transition-state theory on optB88-vdW//r²SCAN+rVV10 (no better than guessing on published processes) run on bare Mo(110) versus amorphous SiO2 with 4.1 OH per nm², initial uptake of Mo(C6H6)2 after the inhibitor bis(dimethylamino)dimethylsilane (100 Pa; a full layer wherever it stays), precursor at 10 Pa (remark: r2SCAN+rVV10 missed its lab check on sticking probabilities; first steps on ideal surfaces, not a film's selectivity; one patch of a glass that a learned potential made; the slab has a lower form; this approach missed its lab check on selectivity; uptake on Mo(110) may be too high; uptake on SiO2 is rough) finished: log10 of the uptake rate on Mo(110) over that on SiO2 (250 °C) = 3.7, log10 of the uptake rate on Mo(110) over that on SiO2 (350 °C) = 2.5